DFT results

* Ni$_{2}$O$_{2}$·H$_{2}$O in P$\bar{1}$, #2: r2SCAN+U+rVV10 density 4.90 g/cm³, energy above competing phases 87 meV/atom
* barium indium ruthenium oxide BaIn$_{2}$RuO$_{6}$ in Pnma, #62: r2SCAN largest atomic moment 1.18 μB
* Ru$_{16}$Si$_{7}$Ta$_{3}$V$_{5}$Zn in I$\bar{4}$m2, #119, double counting: fixed, bands: r2scan, kelvin: 600: r2SCAN+DMFT at 600 K with a fixed double counting magnetic ions' share of the states at the poorer edge of the gap by DMFT, taken as 0 if there is no gap or a wide band sets it 0.00 %
* BLa$_{2}$N$_{3}$ in Pmmn, #59: r2SCAN density 5.75 g/cm³, cohesive energy 6.21 eV/atom
* AsO$_{4}$V in I4$_{1}$md, #109: r2SCAN+U bulk modulus 223 GPa
* ScZrN in Cm: r2SCAN volume 15.5 Å³/atom
* L11 AgPt in R$\bar{3}$m, #166: r2SCAN calculated band gap 0.00 eV
* Cr2Se3 in P-31c, (2-1-11) surface: r2SCAN surface energy 0.75 J/m2